When HoMn2Si2 (I4/mmm, #139) is calculated with r2SCAN, the crystallographic density D_x is 7.05 g/cc, the decomposition energy (negative if stable) is -56 meV per atom and the DOS at the Fermi level is 0.37 per eV per atom.

When CoLu (Pm-3m, #221) is calculated with r2SCAN, the crystallographic density D_x is 10.95 g/cc, the decomposition energy (negative if stable) is -49 meV per atom, the E_coh is 4.70 eV per atom and the DOS at the Fermi level is 0.32 per eV per atom.

We ran r2SCAN on FLuO3Zr (R-3m, #166) and found that its crystallographic density D_x is 7.90 g/cc and its E_coh is 7.13 eV per atom.

When Fe2S2Se (R-3m, #166) is calculated with r²SCAN+rVV10, the crystallographic density D_x is 4.58 g/cc, the decomposition energy (negative if stable) is 111 meV per atom and the E_coh is 4.13 eV per atom.

When AuGa3O6 (P2/m, #10) is calculated with r2SCAN, the crystallographic density D_x is 6.11 g/cc, the decomposition energy (negative if stable) is 42 meV per atom and the E_coh is 4.46 eV per atom.

We ran r²SCAN+rVV10 on As2Se5Zr (P-1, #2) and found that its crystallographic density D_x is 4.77 g/cc, its decomposition energy (negative if stable) is 32 meV per atom and its E_coh is 3.85 eV per atom.

When CuPSn (Pnma, #62) is calculated with HSE06+D3, the crystallographic density D_x is 6.41 g/cc.

We ran r²SCAN+rVV10 on BaC2W (Cmce, #64) and found that its crystallographic density D_x is 7.25 g/cc, its E_coh is 6.43 eV per atom and its DOS at the Fermi level is 0.048 per eV per atom.